Simulation summary

compound & symmetry & case & functional & remark & result \\
\hline
CmAs & Fm-3m & - & HSE06 & - & magnetic moment per atom 3.5 μ_B/atom \\
Sc$_2$Se$_2$Te & Immm, No. 71 & - & r²SCAN & - & mean atomic volume 27 Å^3/atom \\
MgYPdAg intermetallic & F$\bar{4}$3m, No. 216 & (110) face, 21.6 Å thick & HSE03 & - & calculated band gap E$_g$ 0.0 eV \\
Al$_7$P$_5$As$_2$ & R3m, No. 160 & neutral As vacancy defect (v$_{\mathrm{As}}$) (site 1 of 2), cell size N$_{atoms}$ = 56 & r²SCAN & - & mean radial displacement of the defect's first coordination shell (positive outward) -0.227 Å; largest atomic shift in the host crystal 0.454 Å \\
PdSnSe$_3$ (palladium tin selenide) & - & substitutional P on the Se site (P$_{\mathrm{Se}}$) (next to 3 Pd) in a sheet, 1 out of 12 & r²SCAN & - & energy of substitution 0.4 eV \\
ZnIn$_2$SnAs$_4$ (zinc indium tin arsenide) & I$\bar{4}$2m, No. 121 & - & HSE06 & - & calculated largest eigenvalue gap in the neighborhood of the Fermi level 0.528 eV; calculated ε(lowest unoccupied) − ε(highest occupied) 0.528 eV \\
BaCdTiSe$_4$ (barium cadmium titanium selenide) & P2$_1$/m, No. 11 & - & GGA-PBEsol & - & direction-averaged hole mass m$_h$ (harmonic mean) 0.892 m0 \\
Rb2PdHg2Cl8 & C2/m & S substituting for Cl (1-fold site), 1 in 16 & r²SCAN & - & total spin magnetic moment of the cell 1 μB; highest spin moment of any atom 0.367 μB \\
Mo3Al2C & P4132 & Ge substituting for C, 1 in 4 & r²SCAN & - & density of states within about 0.4 eV of the Fermi energy 0.584 states/eV per atom \\
Zr$_2$NiAl$_8$ intermetallic & P4/mmm, No. 123 & neutral Al vacancy defect (v$_{\mathrm{Al}}$) (site 3 of 3), 44-atom host supercell, chemical potentials taken from the elemental phases & r²SCAN & doubtful & ΔE$_f$ 1.4 eV \\
Zr2Sn & Pnma & (001) surface, 4.6 Å film & LDA & - & density of states within about 0.2 eV of the Fermi energy 1.228 states/eV per atom \\
Co2ZnSi & P4/mmm & - & r²SCAN & - & density of states within about 0.2 eV of the Fermi energy 0.523 states/eV per atom; mean Fermi speed 2.946 10⁵ m/s \\
fergusonite YNbO4 & C2/c & Ru substituting for Y, 1 in 4 & PBEsol+SOC & - & total spin magnetic moment of the cell 4.959 μB; highest spin moment of any atom 3.642 μB; maximum magnitude of the site-projected orbital moment 0.044 μB \\
La$_{14}$InAl intermetallic & P4/mmm, No. 123 & neutral In-on-La antisite defect (In$_{\mathrm{La}}$) (site 3 of 5), cell size N$_{atoms}$ = 32 & r²SCAN & - & density of states within about 0.4 eV of the Fermi energy 1.317 states/eV per atom \\
SrI$_2$ (strontium iodide) & Pbca, No. 61 & substitutional Cl on the I site (Cl$_{\mathrm{I}}$) (3-fold site), 1 out of 16 & HSE06 & - & energy of substitution -0.8 eV \\
In$_4$NP$_3$(11$\bar{2}$0) surface & P3m1, No. 156 & 6.0 Å thick & HISS & - & calculated band gap E$_g$ 2.0 eV \\
KInO2 & R-3m & Al substituting for In, 1 in 7 & SevenNet-l3i5 (machine-learned potential) & - & energy of substitution -2.5 eV \\
CaYS$_2$ (calcium yttrium sulfide) & P6$_3$/mmc, No. 194 & - & HSE06 & - & density of states within about 0.4 eV of the Fermi energy 0.299 states/eV per atom \\
Ba$_4$C$_4$BrCl & C2, No. 5 & - & LDA & doubtful: it includes the strain energy of another functional's geometry & formation energy referenced to the C2/c phases of Ba$_2$C$_2$Br and Ba$_2$C$_2$Cl 2.156 meV/atom \\
Ba2Cu2SSe2 & C2/m & Ni substituting for Cu, 1 in 8 & r²SCAN & - & total spin magnetic moment of the cell 1 μB; highest spin moment of any atom 0.883 μB \\
CoMoP$_2$ (cobalt molybdenum phosphide) & P6$_3$/mmc, No. 194 & (10$\bar{1}$0) face, 14.2 Å thick & GGA-PBEsol & - & surface formation energy 2.2 J m⁻² \\
MnNiGe (manganese nickel germanide) & Pnma, No. 62 & (001) face, 10.5 Å thick & HSE06 & - & magnetic moment per atom 1.3 μ_B/atom \\
alpha-UO3 & P-3m1 & (10-10) surface, 16.3 Å film & GGA-PBEsol & - & ionization potential 7.4 eV \\
Zn$_4$SeTe$_3$ & Pmm2, No. 25 & substitutional In on the Zn site (In$_{\mathrm{Zn}}$) (next to 4 Te), 1 out of 16 & r²SCAN & - & cell parameter a 4.287 Å; b lattice parameter 8.576 Å; c-axis length 6.030 Å; ⟨d⟩ from the doped site to its 4 NNs 2.885 Å; relative change in mean atomic volume 2.523 % \\
MgY$_2$F$_8$ (magnesium yttrium fluoride) & C2/m, No. 12 & - & rVV10 & doubtful: it includes the strain energy of another functional's geometry & formation enthalpy -4.1 eV/atom \\
Ag$_5$Sn intermetallic & C2/m, No. 12 & - & HSE06 & - & density of states within about 0.4 eV of the Fermi energy 0.229 states/eV per atom \\
Li$_2$TlAsS$_4$ & I$\bar{4}$2m, No. 121 & - & GGA-PBEsol & - & cell parameter a 6.590 Å; c-axis length 7.978 Å; crystal density 4.039 g/cm^3; average nearest-neighbor distance 2.381 Å; nearest-neighbor distance averaged over S atoms 2.187 Å \\
NaAg$_2$SbBr$_6$ & R3, No. 146 & neutral Ag vacancy defect (v$_{\mathrm{Ag}}$) (site 2 of 2), cell size N$_{atoms}$ = 30 & TASK & doubtful: the moment doesn't fit the electron count, so bands are partly filled on this k-mesh & total spin magnetic moment of the cell 0.789 μB; highest spin moment of any atom 0.097 μB \\
MgSbSe2I & C2/m & - & GGA-PBEsol & - & mean atomic volume 27 Å^3/atom \\
NbNiAl2 & P4/mmm & - & r²SCAN+rVV10 & - & formation enthalpy -0.5 eV/atom \\
Rh$_2$NiInC (rhodium nickel indium carbide) & P4/mmm, No. 123 & neutral Ni vacancy defect (v$_{\mathrm{Ni}}$), cell size N$_{atoms}$ = 30 & GGA-PBEsol & - & density of states within about 0.4 eV of the Fermi energy 0.503 states/eV per atom \\
KB$_2$SbO$_6$ & R$\bar{3}$, No. 148 & neutral interstitial Li atom (Li$_{\mathrm{i}}$), cell size N$_{atoms}$ = 40 & r²SCAN & - & largest atomic shift in the host crystal 0.299 Å \\